Computed values

compound, symmetry, case, method, work function [eV]
Sc2RuIn, P4/mmm, "(110) surface, 6.9 Å thick film", r2SCAN meta-GGA, 4.13
TiMoSn, I4/mmm, "(110) surface, 8.9 Å film", r2SCAN+D3(BJ), 4.49
Ni6ZnGa8, R-3, "(10-11) surface, 11.1 Å thick film", r2SCAN+rVV10, 4.67
IrCo4Al5, Cmmm, "(100) surface, 8.1 Å film", HSE06 hybrid DFT, 4.72